r2SCAN ΔSCF on r2SCAN+rVV10 geometries run on clean amorphous InGaZnO4 surface, surface Zn atom (bonded to 3 O, and to N of the adsorbate; 1.6 Å below the adsorbate-free surface's top heavy atom) beside intact adsorbed pyridine, adsorbate coverage of 0.86 per nm² (remark: its lab check passed, but had no case like this; one small patch, and a learned potential made the glass) finished: Zn 2p3/2 chemical shift referenced to the substrate's own Zn 2p3/2 line = 0.17 eV, Zn 2p3/2 core-level shift excluding final-state screening, relative to the same line of the substrate = 0.17 eV, Zn 2p3/2 XPS shift due to final-state effects, measured from the substrate's own peak = 0.00 eV
PBEsol ΔSCF on r2SCAN+rVV10 geometries run on bare wurtzite ZnO(10-10), surface Zn atom (bonded to 3 O, and to N of the adsorbate; 0.1 Å below the adsorbate-free surface's top heavy atom; one of 2 alike) beside the adsorbed product of the step Hf(NEtMe)4 → Hf(NEtMe)3* + NEtMe*, coverage 0.75 per nm² (remark: its lab check passed, but had no case like this; the product may have lower forms) finished: Zn 2p3/2 chemical shift referenced to the substrate's own Zn 2p3/2 line = 0.33 eV